TeO3 (R-3c), -2% biaxial strain in the (0001) plane by PBEsol => lowest optical phonon at the zone centre (negative if imaginary) 195.8 cm⁻¹, mean lattice thermal conductivity at 300 K 53.33 W/(m K), lattice thermal conductivity across the c axis at 300 K 45.04 W/(m K), lattice thermal conductivity along the c axis at 300 K 69.91 W/(m K), mean lattice thermal conductivity at 300 K with a single isotope of each element 55.26 W/(m K)
ordered Mg₀.₂₅Zn₀.₇₅Te (R3m) by r2SCAN => lowest optical phonon at the zone centre (negative if imaginary) 32.00 cm⁻¹
AlBN₂ (P3m1), under biaxial strain of +0.5% in the (0001) plane by PBEsol => lowest optical phonon at the zone centre (negative if imaginary) 301.7 cm⁻¹, mean lattice thermal conductivity at 300 K 24.12 W/(m K), lattice thermal conductivity across the c axis at 300 K 19.23 W/(m K), lattice thermal conductivity along the c axis at 300 K 33.91 W/(m K), mean lattice thermal conductivity at 300 K with a single isotope of each element 24.31 W/(m K)
ordered SnSe₁.₅S₀.₅ (Fmm2) by BEEF-vdW => lowest optical phonon at the zone centre (negative if imaginary) -63.23 cm⁻¹
LiBS₂ (lithium metathioborate) (I-42d) by PBEsol => lowest optical phonon at the zone centre (negative if imaginary) 153.0 cm⁻¹, mean electronic relative permittivity 5.583, long-wavelength refractive index (mean over directions) 2.363, birefringence (extraordinary less ordinary index) 0.007
Mg2Zn5STe6 (R3m) by PBEsol => lowest optical phonon at the zone centre (negative if imaginary) 19.37 cm⁻¹
Lu₃CuO₆ (P-1), uniaxial strain ε = +3% along [100] by r2SCAN => lowest optical phonon at the zone centre (negative if imaginary) 70.48 cm⁻¹
BaTa₂Se₆ (P-31m) by LDA => lowest optical phonon at the zone centre (negative if imaginary) -59.83 cm⁻¹
Cs₂CdGeCl₆ (Fm-3m) by PET-MAD-S 1.6 (machine-learned potential) => lowest optical phonon at the zone centre (negative if imaginary) 38.73 cm⁻¹
AlMo₄ (I4/m) by PBEsol => lowest optical phonon at the zone centre (negative if imaginary) 183.4 cm⁻¹
Ti3NiPd2Ge3 (Amm2), +4.5% uniaxial strain along [100], other dimensions held by r2SCAN => lowest optical phonon at the zone centre (negative if imaginary) 75.03 cm⁻¹
NbGa (Cmcm), under biaxial strain of -0.5% in the (010) plane by HSEsol => lowest optical phonon at the zone centre (negative if imaginary) 94.41 cm⁻¹
LaScPt₂Zn (I-4m2) by SevenNet-0 (machine-learned potential) => lowest optical phonon at the zone centre (negative if imaginary) 57.19 cm⁻¹
ScPtCo4 (F-43m) by PBEsol => lowest optical phonon at the zone centre (negative if imaginary) 113.2 cm⁻¹
Au₃CuAg₂ (C2/m), uniaxial strain ε = -1.5% along [010] by PET-MAD-S 1.6 (machine-learned potential) => lowest optical phonon at the zone centre (negative if imaginary) 61.04 cm⁻¹
Be₃Zn₅S₅Se₃ (P3m1) by PET-OMat-S+D3(BJ) (machine-learned potential) => lowest optical phonon at the zone centre (negative if imaginary) 31.63 cm⁻¹